{"formula": "Ge4 N6 Sr11", "sg": "P4/nbm", "xc": "r²SCAN", "mean Bader basin volume (Sr) [Å³]": 20.3, "mean Bader basin volume (Ge) [Å³]": 38.3, "mean Bader basin volume (N) [Å³]": 20.0}
{"formula": "F11 Np2 U1", "sg": "Ibam", "xc": "r2SCAN+U", "mean Bader basin volume (U) [Å³]": 15.9, "mean Bader basin volume (Np) [Å³]": 17.5, "mean Bader basin volume (F) [Å³]": 15.8}
{"formula": "Ac5 I3 O10 Te2", "sg": "C2/m", "xc": "r²SCAN", "mean Bader basin volume (Ac) [Å³]": 22.7, "mean Bader basin volume (Te) [Å³]": 20.8, "mean Bader basin volume (I) [Å³]": 47.4, "mean Bader basin volume (O) [Å³]": 15.5}
{"formula": "rubidium dimolybdate", "sg": "Ama2", "xc": "r²SCAN", "mean Bader basin volume (Rb) [Å³]": 26.3, "mean Bader basin volume (Mo) [Å³]": 10.5, "mean Bader basin volume (O) [Å³]": 17.5}
{"formula": "MgZnAl4", "sg": "Cmc21", "xc": "r²SCAN", "mean Bader basin volume (Mg) [Å³]": 5.9, "mean Bader basin volume (Zn) [Å³]": 20.0, "mean Bader basin volume (Al) [Å³]": 18.5}
{"formula": "Co9 Si2 Tb1", "sg": "I41/amd", "xc": "r²SCAN", "mean Bader basin volume (Tb) [Å³]": 15.4, "mean Bader basin volume (Co) [Å³]": 12.0, "mean Bader basin volume (Si) [Å³]": 11.5}
{"formula": "Bi1 Cs1 Sn1 Te3", "sg": "P21/m", "xc": "r2SCAN+rVV10", "mean Bader basin volume (Cs) [Å³]": 39.9, "mean Bader basin volume (Bi) [Å³]": 26.0, "mean Bader basin volume (Sn) [Å³]": 27.6, "mean Bader basin volume (Te) [Å³]": 47.4}
{"formula": "Ga3 Zr1", "sg": "Pm-3m", "xc": "r²SCAN", "mean Bader basin volume (Zr) [Å³]": 14.9, "mean Bader basin volume (Ga) [Å³]": 17.9}
{"formula": "Cd1 Pd6 V1", "sg": "P4/mmm", "xc": "r²SCAN", "mean Bader basin volume (V) [Å³]": 9.9, "mean Bader basin volume (Pd) [Å³]": 16.1, "mean Bader basin volume (Cd) [Å³]": 14.7}
{"formula": "In1 Rh6 Sc5", "sg": "Cmmm", "xc": "r²SCAN", "mean Bader basin volume (Sc) [Å³]": 10.0, "mean Bader basin volume (Rh) [Å³]": 21.8, "mean Bader basin volume (In) [Å³]": 16.4}
{"formula": "Au5 Mg4 Zn1", "sg": "P4/mmm", "xc": "r²SCAN", "mean Bader basin volume (Mg) [Å³]": 5.6, "mean Bader basin volume (Au) [Å³]": 27.3, "mean Bader basin volume (Zn) [Å³]": 12.0}
{"formula": "Rh1 Sb1 Th1", "sg": "F-43m", "xc": "r2SCAN+rVV10", "mean Bader basin volume (Th) [Å³]": 23.1, "mean Bader basin volume (Rh) [Å³]": 22.1, "mean Bader basin volume (Sb) [Å³]": 29.3}
{"formula": "Pd2 Te6 V1", "sg": "Pnnm", "xc": "r2SCAN+rVV10", "mean Bader basin volume (Pd) [Å³]": 18.6, "mean Bader basin volume (V) [Å³]": 11.8, "mean Bader basin volume (Te) [Å³]": 29.3}
{"formula": "Cl7 Mo1 Tl3", "sg": "Cm", "xc": "r2SCAN+U+rVV10", "mean Bader basin volume (Tl) [Å³]": 31.6, "mean Bader basin volume (Mo) [Å³]": 12.5, "mean Bader basin volume (Cl) [Å³]": 30.5}
{"formula": "Nb14 Ti1 Zr1", "sg": "Cmmm", "xc": "r²SCAN", "mean Bader basin volume (Zr) [Å³]": 16.1, "mean Bader basin volume (Ti) [Å³]": 12.6, "mean Bader basin volume (Nb) [Å³]": 18.8}
{"formula": "C4H8AsOPS2", "sg": "P-1", "xc": "r2SCAN+rVV10", "mean Bader basin volume (C) [Å³]": 9.8, "mean Bader basin volume (H) [Å³]": 6.0, "mean Bader basin volume (As) [Å³]": 22.1, "mean Bader basin volume (P) [Å³]": 7.8, "mean Bader basin volume (O) [Å³]": 17.2, "mean Bader basin volume (S) [Å³]": 28.2}